DFT results

Task: estimate the HSE06 on r2SCAN geometries result for a hydroxyl's O at an O vacancy holding two H (charge +2) in amorphous Ga-Zn oxide (Ga:Zn = 1:2) (remark: such values missed their lab check; a learned potential made the glass; some sites include a lasting rearrangement of the glass).
Answer: mean magnitude of the ¹⁷O quadrupolar coupling constant C_Q over 7 sites 5.56 MHz, lower end of the range of ¹⁷O C_Q magnitudes across 7 sites 4.44 MHz, ¹⁷O NMR quadrupolar coupling magnitude abs(C_Q), highest of 7 sites 6.42 MHz and 1σ width of the distribution of oxygen-17 quadrupolar coupling (C_Q) magnitudes over 7 sites 0.77 MHz

Task: estimate the r²SCAN result for diffusion of interstitial Ir in rhodium monosilicide (RhSi) (Pnma, no. 62) (axes b < a < c).
Answer: Q$_{Bader}$(Ir), lowest-energy state -1.51 e, μ(Ir) in the lowest-energy state 0 μ_B, ground-state relaxation volume 21.0 Å³, shortest Ir-Si distance in the lowest-energy state 2.40 Å and shortest Ir-Rh distance in the lowest-energy state 2.84 Å